non-crystalline SiO2 with 4.1 surface OH groups per square nanometer, methoxytrimethylsilane adsorbed, lateral cell area: 1.45 nm² | transition-state theory on r2SCAN+rVV10 (remark: not checked against measurements; one patch of a glass that a learned potential made; the slab has a lower form) | Arrhenius activation energy of molecular desorption (250 °C): 0.93 eV | log10 of the prefactor of molecular desorption in s⁻¹ (250 °C): 18.2 | log10 of the rate constant of molecular desorption in s⁻¹ (150 °C): 7.0 | log10 of the rate constant of molecular desorption in s⁻¹ (250 °C): 9.2 | log10 of the rate constant of molecular desorption in s⁻¹ (350 °C): 10.6 | log10 of the rate constant of molecular desorption in s⁻¹ (450 °C): 11.6
low-density a-InGaZnO4 model with ρ = 4.75 g·cm⁻³, O atom (bonded to 1 In, 1 Ga and 1 Zn at 1.81 to 2.06 Å), melt-quench model no. 6, without defects | r2SCAN (remark: such values missed their lab check; a learned potential made the glass) | quadrupole coupling C_Q of ¹⁷O: 6.36 MHz | field-gradient asymmetry η: 0.24